Computed values

| compound | system | method | remark | lower bound on the base-10 logarithm of the uptake rate on Ru(0001) relative to SiOCH at 150 °C | upper estimate of log10 of the uptake rate on Ru(0001) relative to SiOCH at 150 °C |
|---|---|---|---|---|---|
| bare Ru(0001) versus methylated amorphous SiO2 (SiOCH model) with 2.8 Si-CH3 per nm² and 1.4 OH per nm² | initial uptake of bis(ethylcyclopentadienyl)ruthenium after the inhibitor benzaldehyde (100 Pa; a full layer wherever it stays), precursor partial pressure 10 Pa | transition-state theory on r2SCAN+rVV10 (no better than guessing on published processes) | this method missed its lab check on sticking probabilities; first steps on ideal surfaces, not a film's selectivity; one patch of a glass that a learned potential made; the limits are for a further step that takes 1 s or no time; the slab may have a lower form; this approach missed its lab check on selectivity; uptake on Ru(0001) is rough; uptake on SiOCH is rough | 2.3 | 6.2 |